Calculated properties

r2SCAN run on orthorhombic CrMnS4Zn (Imma, orthorhombic), at 300 K (remark: metallic, and in good metals electrons carry most of the heat; the lattice part leaves out scattering by electrons, so may be too high) finished: lattice thermal conductivity = 9.7 W/(m K), isotopically pure lattice thermal conductivity = 9.7 W/(m K), lattice thermal conductivity in 100 nm grains = 4.7 W/(m K), lattice thermal diffusivity = 4.7 mm²/s, isochoric heat capacity = 2.05 MJ/(m³ K), heat capacity weighted anharmonic linewidth percent of frequency = 1.5
r2SCAN run on roquesite (CuInS2), at 300 K finished: lattice thermal conductivity = 9.1 W/(m K), isotopically pure lattice thermal conductivity = 9.2 W/(m K), lattice thermal conductivity in 100 nm grains = 3.7 W/(m K), lattice thermal diffusivity = 5.1 mm²/s, isochoric heat capacity = 1.79 MJ/(m³ K), heat capacity weighted anharmonic linewidth percent of frequency = 1.8 [experiment: thermal conductivity = 0.037 W/(cm K), or 3.7 W/(m K) (chalcopyrite)]
r2SCAN+U run on trigonal CoO6PdTe (P-31c, trigonal), at 300 K finished: lattice thermal conductivity = 14 W/(m K), isotopically pure lattice thermal conductivity = 14 W/(m K), lattice thermal conductivity in 100 nm grains = 8.2 W/(m K), lattice thermal diffusivity = 5.2 mm²/s, isochoric heat capacity = 2.71 MJ/(m³ K), heat capacity weighted anharmonic linewidth percent of frequency = 0.74
r2SCAN+rVV10 run on rhombohedral Cr4Se8Sr (R-3m, rhombohedral), at 600 K (remark: metallic, and in good metals electrons carry most of the heat; the lattice part leaves out scattering by electrons, so may be too high) finished: lattice thermal conductivity = 1.3 W/(m K), isotopically pure lattice thermal conductivity = 1.3 W/(m K), lattice thermal conductivity in 100 nm grains = 1.1 W/(m K), lattice thermal diffusivity = 0.80 mm²/s, isochoric heat capacity = 1.65 MJ/(m³ K), heat capacity weighted anharmonic linewidth percent of frequency = 4.4
r2SCAN+rVV10 run on tetragonal P2S8SrU (P4_2/mbc, tetragonal), at 300 K finished: lattice thermal conductivity (a) = 1.4 W/(m K), lattice thermal conductivity (b) = 1.4 W/(m K), lattice thermal conductivity (c) = 2.3 W/(m K)
r2SCAN run on orthorhombic CaOSZn (Cmc2_1, orthorhombic), at 300 K finished: lattice thermal conductivity = 6.8 W/(m K), isotopically pure lattice thermal conductivity = 6.9 W/(m K), lattice thermal conductivity in 100 nm grains = 4.2 W/(m K), lattice thermal diffusivity = 3.3 mm²/s, isochoric heat capacity = 2.04 MJ/(m³ K), heat capacity weighted anharmonic linewidth percent of frequency = 1.6
r2SCAN+rVV10 run on tetragonal BaBi2OSr3 (I4mm, tetragonal), at 600 K finished: lattice thermal conductivity (a) = 1.6 W/(m K), lattice thermal conductivity (b) = 1.6 W/(m K), lattice thermal conductivity (c) = 0.60 W/(m K)
r2SCAN+rVV10 run on rhombohedral KPt2Se3 (R-3m, rhombohedral), at 300 K finished: lattice thermal conductivity (a) = 4.9 W/(m K), lattice thermal conductivity (b) = 4.9 W/(m K), lattice thermal conductivity (c) = 0.98 W/(m K)
r2SCAN run on cubic K3O3Sb (P2_13, cubic), at 300 K finished: lattice thermal conductivity = 0.75 W/(m K), isotopically pure lattice thermal conductivity = 0.75 W/(m K), lattice thermal conductivity in 100 nm grains = 0.69 W/(m K), lattice thermal diffusivity = 0.43 mm²/s, isochoric heat capacity = 1.74 MJ/(m³ K), heat capacity weighted anharmonic linewidth percent of frequency = 5.1
r2SCAN run on rhombohedral Li16N8OTa2 (R-3, rhombohedral), at 300 K finished: lattice thermal conductivity = 4.7 W/(m K), isotopically pure lattice thermal conductivity = 4.7 W/(m K), lattice thermal conductivity in 100 nm grains = 3.6 W/(m K), lattice thermal diffusivity = 1.5 mm²/s, isochoric heat capacity = 3.07 MJ/(m³ K), heat capacity weighted anharmonic linewidth percent of frequency = 3.4
r2SCAN+U run on CrFeO4Zn spinel (Imma, orthorhombic), at 600 K finished: lattice thermal conductivity = 12 W/(m K), isotopically pure lattice thermal conductivity = 12 W/(m K), lattice thermal conductivity in 100 nm grains = 6.5 W/(m K), lattice thermal diffusivity = 3.2 mm²/s, isochoric heat capacity = 3.64 MJ/(m³ K), heat capacity weighted anharmonic linewidth percent of frequency = 2.5
r2SCAN+rVV10 run on trigonal Al2Mg2Se3Te2 (P-3m1, trigonal), at 300 K finished: lattice thermal conductivity (a) = 4.7 W/(m K), lattice thermal conductivity (b) = 4.7 W/(m K), lattice thermal conductivity (c) = 0.71 W/(m K)
r2SCAN run on tetragonal GaN4PZn2 (I-4, tetragonal), at 300 K finished: lattice thermal conductivity (a) = 43 W/(m K), lattice thermal conductivity (b) = 43 W/(m K), lattice thermal conductivity (c) = 45 W/(m K)
r2SCAN run on Cu2Si2AsP3 (C2), at 600 K (remark: metallic, and in good metals electrons carry most of the heat; the lattice part leaves out scattering by electrons, so may be too high) finished: lattice thermal conductivity = 4.9 W/(m K), isotopically pure lattice thermal conductivity = 4.9 W/(m K), lattice thermal conductivity in 100 nm grains = 3.1 W/(m K), lattice thermal diffusivity = 2.3 mm²/s, isochoric heat capacity = 2.18 MJ/(m³ K), heat capacity weighted anharmonic linewidth percent of frequency = 2.5
r2SCAN+rVV10 run on trigonal As2Mg2Sr (P-3m1, trigonal), at 600 K finished: lattice thermal conductivity (a) = 4.1 W/(m K), lattice thermal conductivity (b) = 4.1 W/(m K), lattice thermal conductivity (c) = 3.8 W/(m K)
r2SCAN run on monoclinic FHoMoO4 (P2_1/c, monoclinic), at 300 K finished: lattice thermal conductivity = 2.6 W/(m K), isotopically pure lattice thermal conductivity = 2.7 W/(m K), lattice thermal conductivity in 100 nm grains = 2.0 W/(m K), lattice thermal diffusivity = 1.1 mm²/s, isochoric heat capacity = 2.31 MJ/(m³ K), heat capacity weighted anharmonic linewidth percent of frequency = 2.8